DFT results

trigonal InNbSSe [#156] by r²SCAN => absolute value of eQV_zz/h at the sulfur nucleus 2.38 MHz, maximum sulfur nuclear quadrupole resonance (NQR) frequency 1.19 MHz